Computed values

Within PET-OMAD-S (machine-learned potential), Si3CGe2 [P3m1] ((10-10) biaxial strain, ε = -1%) is found to have a volume of 17.0 Å³/atom. Zr2NS [P4/mmm] was studied in MS2, where its density of states N(E) averaged over approximately EF ± 0.2 eV equals 0.523 states/eV per atom and its average vF equals 7.961 10⁵ m/s. Within LDA, a 2D form of ordered Sn0.5Ge0.5Se0.25Te0.75 (under an in-plane biaxial strain of +0.8%) (remark: doubtful) is found to have a valence band maximum below the vacuum level of 4.29 eV. Li2AgIn [F-43m] was studied in LDA, where its compression modulus equals 59 GPa. CaSrAl7Ge [P4mm] was studied in PBEsol (remark: doubtful: it includes the strain energy of another functional's geometry), where its ΔHf equals -0.22 eV atom⁻¹. In5GaSb6 [Cm] was studied in PET-MAD-S 1.6 (machine-learned potential), where its ΔHf equals -0.23 eV atom⁻¹. Within MACE-MPA-0+D3(BJ) (machine-learned potential), ordered WS1.5Se0.5 [Cm] (uniaxial strain ∥ [010]: -1%) is found to have a volume of 18.3 Å³/atom. K2PdBr3Cl [Amm2] was studied in HSE06, where its calculated direct gap Eg,dir equals 2.551 eV. ordered Mg0.5Zn0.5O [P3m1] ((0001) biaxial strain, ε = +1.6%) was studied in PBE, where its ε⊥ (normal to the (0001) plane) equals -1.742 %. Within GW (G0W0 from PBE), TiSiO4 [Cmmm] (+0.8% biaxial strain in the (010) plane) is found to have a calculated energy band gap of 2.77 eV. ordered CoRuGe0.5Si1.5 [Pm] was studied in SevenNet-l3i5 (machine-learned potential), where its GH equals 68.43 GPa and its Young's modulus (Voigt–Reuss–Hill average) equals 182.7 GPa. Within rVV10, ScPbPI2 [P-6m2] is found to have a ΔHf of -0.68 eV atom⁻¹. ordered Al0.125In0.125Ga0.75P0.25As0.75 [Cm] (applied [100]–[010] shear of +0.75%) was studied in GFN1-xTB (tight binding), where its strain energy per atom equals 0.105 meV/atom and its σ_shear equals 0.208 GPa. Within PBE, In2Ga3PSb4 [R3m] is found to have a lattice parameter along the a axis of 4.422 Å, a c lattice constant of 54.35 Å, a mass per unit volume of 5.178 g cm⁻³, an average nearest-neighbor distance of 2.645 Å, a minimum first-shell distance around P of 2.390 Å and a largest P–ligand distance in the first coordination shell of 2.630 Å. ordered In0.5Ga0.5Se [P4/mmm] ((001) biaxial strain, ε = +3%) was studied in PBEsol, where its lattice parameter along the a axis equals 4.092 Å, its c lattice constant equals 5.517 Å, its mass per unit volume equals 6.157 g cm⁻³, its average nearest-neighbor distance equals 2.758 Å, its minimum first-shell distance around Se equals 2.758 Å and its largest Se–ligand distance in the first coordination shell equals 2.893 Å. Within PBEsol, CoNi4Cu5 [P-6m2] ((0001) biaxial strain, ε = -2.25%) (remark: doubtful) is found to have a lattice parameter along the a axis of 2.403 Å, a c lattice constant of 20.79 Å, a mass per unit volume of 9.770 g cm⁻³, an average nearest-neighbor distance of 2.403 Å, a minimum first-shell distance around Co of 2.403 Å and a largest Co–ligand distance in the first coordination shell of 2.502 Å. Within PBE, ordered PbZr0.5Ti0.5O3 [Fm-3m] is found to have an effective mass of electrons of 0.70 m₀. TiSiC2 [P63mc] (at 4 GPa) was studied in PBEsol, where its calculated direct gap Eg,dir equals 0.996 eV. W4Cr [R-3m] ((11-20) biaxial strain, ε = -1%) was studied in r2SCAN, where its volume equals 14.8 Å³/atom. Within MACE-MPA-0+D3(BJ) (machine-learned potential), GaAl6P7 [Cm] ((010) biaxial strain, ε = -1%) is found to have a strain energy per atom of 2.340 meV/atom and a direction-averaged in-plane stress σip (positive for tension) of -1.859 GPa. SrAl2SnO6 [I-42m] (at 4 GPa) was studied in PBEsol, where its effective mass of electrons equals 0.32 m₀. MgSn3O4 [P4mm] (keeping the CdSn3O4 lattice) was studied in PBE+D3(BJ), where its average nearest-neighbor distance equals 2.159 Å and its average nearest-neighbor distance at the 4-coordinate Mg site equals 1.998 Å. zinc-blende BeS was studied in r2SCAN, where its volume equals 14.5 Å³/atom. Within PBE, CrFe3Si4 [R3] is found to have a density of states N(E) averaged over approximately EF ± 0.2 eV of 0.690 states/eV per atom, a spin polarization near EF of -17.35 % and a maximum atom-resolved spin moment of 0.902 μ_B. ordered Hf0.5Ti0.5O2 [Pmn21] was studied in PBE, where its effective mass of electrons equals 1.09 m₀. Within r2SCAN, CaYAl8 [Cmmm] (remark: doubtful: it includes the strain energy of another functional's geometry) is found to have a ΔHf of -0.23 eV atom⁻¹. Within PBE, LuNi4C4 [P42/n] is found to have a maximum atom-resolved spin moment of 0.000 μ_B. A 2D form of ordered WSe1.5S0.5 was studied in PBEsol (remark: doubtful), where its conduction band minimum below the vacuum level equals 3.42 eV. ordered Hf0.25Zr0.25Ti0.5O2 [Cmm2] was studied in HSE06, where its calculated direct gap Eg,dir equals 3.906 eV. cristobalite-type GeO2 [P41212] was studied in HSE06@PBE, where its calculated energy band gap equals 5.30 eV. Experimentally, GeO2 (amorphous) has an optical gap of 5.6 eV (absorption edge, fused glass). ordered Zr0.5Hf0.5O2 [C2/m] was studied in MACE-MPA-0 (machine-learned potential), where its lowest zone-center optical phonon frequency (negative if imaginary) equals 67.40 cm-1. Within WC, CaCd2As2 [P-3m1] is found to have a lowest zone-center optical phonon frequency (negative if imaginary) of 65.67 cm-1.